{"compound": "Pd13Ag3 intermetallic", "space_group": "Amm2, No. 38", "system": "neutral v_Pd defect (site 4 of 7), Pd-rich environment, 32 atoms per supercell", "method": "r2SCAN+SOC", "remark": "doubtful: it includes the strain energy of another functional's geometry", "formation energy [eV]": 1.22}
{"compound": "V2Al3", "space_group": "C2/m", "system": "neutral Al vacancy (14-fold site), 30-atom cell, V-rich", "method": "PET-OMat-S (machine-learned potential)", "formation energy [eV]": 2.04}
{"compound": "Sc2CuGa2 intermetallic", "space_group": "P4/mbm, No. 127", "system": "neutral Ga_Sc defect, supercell size: 30 atoms, reference: pure elements", "method": "r²SCAN", "formation energy [eV]": 1.67}
{"compound": "Sn2Si5CGe6", "space_group": "P1, No. 1", "system": "neutral v_Si defect (site 2 of 3), supercell size: 42 atoms, reference: pure elements", "method": "GGA-PBEsol", "remark": "doubtful", "formation energy [eV]": 1.87}
{"compound": "InAl3As2Sb2", "space_group": "R3m, No. 160", "system": "neutral Sb_Al defect (next to 1 As and 3 Sb), supercell size: 32 atoms, reference: pure elements", "method": "r2SCAN+rVV10", "remark": "doubtful", "formation energy [eV]": 2.40}
{"compound": "gallium aluminum arsenide Ga2Al5As7", "space_group": "R3m, No. 160", "system": "neutral Al_Ga defect (site 1 of 2), supercell size: 42 atoms, reference: pure elements", "method": "vdW-DF3-opt1", "remark": "doubtful: it includes the strain energy of another functional's geometry", "formation energy [eV]": -0.38}
{"compound": "ScPtZn intermetallic", "space_group": "P31m, No. 157", "system": "neutral C_i defect, supercell size: 27 atoms, reference: pure elements", "method": "MACE-MPA-0 (machine-learned potential)", "formation energy [eV]": 1.43}
{"compound": "barium lead tin oxide BaPbSn2O6", "space_group": "Pmm2, No. 25", "system": "neutral v_O defect (site 4 of 4), supercell size: 40 atoms, reference: pure elements", "method": "WC", "remark": "doubtful: it includes the strain energy of another functional's geometry", "formation energy [eV]": 3.83}
{"compound": "Ba2HfFeO6", "space_group": "Fm-3m", "system": "neutral Hf-on-Ba antisite, 30-atom cell, from the pure elements", "method": "r2SCAN+rVV10", "remark": "doubtful: it includes the strain energy of another functional's geometry", "formation energy [eV]": -2.00}
{"compound": "HfSn2GeO8", "space_group": "Cm, No. 8", "system": "neutral v_O defect (site 1 of 8), supercell size: 36 atoms, reference: pure elements", "method": "SevenNet-0 (machine-learned potential)", "formation energy [eV]": 4.39}
{"compound": "Sc5In3N8", "space_group": "Pmmm", "system": "neutral N vacancy (site 3 of 4), 32-atom cell, from the pure elements", "method": "GGA-PBEsol", "formation energy [eV]": 2.60}
{"compound": "Mg2Cd2S3Se", "space_group": "Cm, No. 8", "system": "neutral v_Mg defect (next to 4 S), supercell size: 32 atoms, reference: pure elements", "method": "AM05", "remark": "doubtful: it includes the strain energy of another functional's geometry", "formation energy [eV]": 5.63}
{"compound": "RuCu3Zn4", "space_group": "P4/mmm", "system": "neutral Cu-on-Ru antisite, 32-atom cell, from the pure elements", "method": "PET-OMat-S (machine-learned potential)", "formation energy [eV]": -0.08}
{"compound": "YSc2Zn", "space_group": "P4/mmm", "system": "neutral B interstitial, 32-atom cell, from the pure elements", "method": "r²SCAN", "formation energy [eV]": -0.10}
{"compound": "Ta2Pt2Se5Te3", "space_group": "P3m1, No. 156", "system": "neutral Li_i defect, supercell size: 36 atoms, reference: pure elements", "method": "rev-vdW-DF2", "remark": "doubtful: it includes the strain energy of another functional's geometry", "formation energy [eV]": -1.01}
{"compound": "RuPt4Pd intermetallic", "space_group": "P4/mmm, No. 123", "system": "neutral Pt_Ru defect, supercell size: 54 atoms, reference: pure elements", "method": "r²SCAN", "formation energy [eV]": 0.08}
{"compound": "indium selenide In2Se5", "space_group": "I4/m, No. 87", "system": "neutral v_In defect, In-rich environment, 28 atoms per supercell", "method": "GGA-PBEsol", "remark": "doubtful", "formation energy [eV]": 3.68}
{"compound": "Mo4Cr5", "space_group": "I4/mmm", "system": "neutral Cr vacancy (14-fold site), 27-atom cell, Mo-rich", "method": "LDA", "remark": "doubtful: it includes the strain energy of another functional's geometry", "formation energy [eV]": 2.88}
{"compound": "HgC4N2H4Br2", "space_group": "C2/m, No. 12", "system": "neutral C_N defect, supercell size: 26 atoms, reference: pure elements", "method": "r2SCAN+rVV10", "remark": "doubtful: it includes the strain energy of another functional's geometry", "formation energy [eV]": 1.88}
{"compound": "Ta3Mo intermetallic", "space_group": "Pmma, No. 51", "system": "neutral v_Ta defect (site 1 of 3), Mo-rich environment, 32 atoms per supercell", "method": "HSE", "remark": "doubtful: it includes the strain energy of another functional's geometry", "formation energy [eV]": 5.03}
{"compound": "PdZn3 intermetallic", "space_group": "I4/mmm, No. 139", "system": "neutral v_Pd defect, Zn-rich environment, 36 atoms per supercell", "method": "r2SCAN+D3(BJ)", "formation energy [eV]": 0.76}
{"compound": "Al2TaNbO8", "space_group": "Cm", "system": "neutral O vacancy (site 2 of 8), 36-atom cell, from the pure elements", "method": "LDA", "remark": "doubtful: it includes the strain energy of another functional's geometry", "formation energy [eV]": 6.94}
{"compound": "TiSnSe2Te2", "space_group": "P2/m, No. 10", "system": "neutral Sn_i defect, supercell size: 24 atoms, reference: pure elements", "method": "OFR2", "remark": "doubtful: it includes the strain energy of another functional's geometry", "formation energy [eV]": 0.03}
{"compound": "PtSeTe", "space_group": "P3m1, No. 156", "system": "neutral Se_Pt defect (site 2 of 5), supercell size: 45 atoms, reference: pure elements", "method": "r²SCAN", "remark": "doubtful: it includes the strain energy of another functional's geometry", "formation energy [eV]": 1.89}